First-principles data

Cs4HITe [I4mm, tetragonal], (100)-oriented surface, 14.1 Å film / WC / electron affinity: 0.82 eV
Se6TeTi2 [C2/m, monoclinic], 2D sheet, 1 layer / r²SCAN+D3(BJ) / electron affinity: 5.21 eV
Y4N2STe2 [C2/m], (110) surface, 11.1 Å film / vdW-DF-cx / electron affinity: 3.13 eV
AgCuIn2Se4 [I-42m, tetragonal], (100)-oriented surface, 14.8 Å film / r2SCAN / electron affinity: 5.33 eV